DFT results

compound  case  method  CQ(⁶⁷Zn) [MHz]  net spin within the atom's Voronoi cell [electrons]
wurtzite zinc oxide  hydrogen–copper defect pair (H(i)–Cu(Zn)), charge +1, spin 1/2, about Cs symmetry, nucleus: Zn with 4 O at 1.96 to 2.02 Å, 3.04 Å from the atom with the most spin, mean of 2 alike  DD-PBE0 on HSE06 geometries  7.59  0.000